Computed values

ferroelectric orthorhombic HfO2, H interstitial defect adjacent to Y on the Hf site, charge +1, spin 1/2, about C1 symmetry, nucleus: Y with 8 O at 2.14 to 3.06 Å and 1 H at 2.75 Å, part of the defect, 2.39 Å from the atom with the most spin by r²SCAN on HSE06 geometries (remark: the electron may be partly the host's own) -> ∫(ρ↑ − ρ↓) dV over the atom's Voronoi cell -0.002 electrons